Simulation summary

Calculations on In<sub>4</sub>P<sub>3</sub>Sb (space group Amm2) with r²SCAN yield a theoretical largest energy gap near the Fermi level of 0.297 eV and a theoretical electronic gap between occupied and empty levels of 0.297 eV.
Calculations on La<sub>3</sub>SnO<sub>2</sub> (space group I4/mmm) with HSE yield a mean density of states in a window of roughly ±0.4 eV centred on E<sub>F</sub> of 0.310 states/eV per atom.
With PBEsol+DMFT, we obtain for a (110) slab of MgIr<sub>8</sub> (about 12 Å thick ({100} on the underlying cubic axes), with Ru for the outermost Ir) a maximum dynamically screened moment of a d shell in the paramagnetic state of 0.443 μ_B, a maximum instantaneous local moment of a d shell of 1.631 μ_B and a quasiparticle mass enhancement factor m*/m<sub>b</sub> of 1.213.
Calculations on the (100) facet of KLi<sub>2</sub>Sb (space group Pmmn) (14.2 Å film) with HISS+SOC yield a theoretical smallest direct gap of 1.818 eV.